TaCl5 on clean InP(110), molecular adsorbate, areal density 0.68 nm⁻²
functional: r²SCAN+rVV10
Bader net charge on the adsorbed molecule or its fragments: -0.31 e
VL shift upon adsorption: 0.29 eV

CO2 adsorbed on Si-terminated CoSi2(111) precovered with 3.6 CO per nm², 1.12 nm² cell
functional: rev-vdW-DF2
net adsorbate charge (Bader partitioning of the electron density): -1.43 e
adsorption-induced work function change: 0.17 eV
largest harmonic frequency of the adsorbed species: 1314 cm-1

NMe3 adsorbed on α-cristobalite SiO2(101) with 4.9 single silanols per nm², molecular adsorbate, areal density 0.61 nm⁻²
functional: r²SCAN+rVV10
Bader net charge on the adsorbed molecule or its fragments: 0.12 e
VL shift upon adsorption: -0.51 eV

ring-C6 adsorbed on Ru(10-15), ring-C6: a ring of bare carbon atoms
functional: rev-vdW-DF2
net adsorbate charge (Bader partitioning of the electron density): -1.63 e
Δφ on adsorption at 1.35 nm² per adsorbate: 0.20 eV
largest harmonic frequency of the adsorbed species: 1062 cm-1